| Crystal | System | Method | Remark | CBM depth below vacuum [eV] |
|---|---|---|---|---|
| InSe | two-dimensional structure | HSE06 | - | 3.37 |
| MoZrS4 | two-dimensional structure, +2.4% in-plane biaxial strain | PBE | - | 6.18 |
| Zn2NBr | two-dimensional structure | HSE06@PBE | doubtful | 3.45 |
| MoCl3 | sheet | rSCAN | not the ground state | 4.92 |
| MnI2 | two-dimensional structure, uniaxially strained by +1% along a shortest lattice vector | PBEsol | - | 4.21 |
| TiSSe | two-dimensional structure, at the lattice parameters of MoSSe | PW91 | doubtful | 5.64 |
| SnSe2 | two-dimensional structure | PBE | - | 5.25 |
| WS2 | sheet, +2% uniaxial strain in its plane, at right angles to a shortest lattice vector | HSE06@PBE | - | 3.55 |
| SnHg2Br6 | two-dimensional structure | PBE+D3(BJ) | - | 5.01 |
| InTe | two-dimensional structure | r²SCAN | - | 3.72 |
| SnTiHf2S8 | two-dimensional structure | r²SCAN | - | 5.76 |
| Mo2S3Se | two-dimensional structure | PBEsol | doubtful | 4.24 |
| CrCl3 | two-dimensional structure | HSEsol | - | 4.57 |
| W2Se3S | two-dimensional structure, uniaxial Δa/a_0 = +3% at fixed transverse dimensions, with a the shortest lattice vector | HSE06@PBE | - | 3.54 |
| Pb2SSe | sheet | rSCAN | doubtful | 2.90 |
| GaInSSe | two-dimensional structure, -1% in-plane biaxial strain | PBE | - | 4.55 |
| CdP2SnS6 | two-dimensional structure | r²SCAN | - | 3.65 |
| TlGaTe2 | sheet, -1.5% uniaxial strain in its plane, at right angles to a shortest lattice vector | HSE06@PBE | doubtful | 3.82 |
| Pb2Sn2P2IBr | two-dimensional structure | LDA | doubtful | 4.59 |
| ZrS2 | sheet, -1.5% uniaxial strain along a shortest lattice vector | PBE | - | 5.31 |
| SnSe | two-dimensional structure | PBE | - | 3.47 |
| SnO | two-dimensional structure, +0.8% in-plane biaxial strain | HSE06@PBE | - | 2.75 |
| VHfSiGeTe8 | two-dimensional structure | PBEsol | doubtful | 4.07 |
| BP | two-dimensional structure | PBEsol+D3(BJ) | - | 4.30 |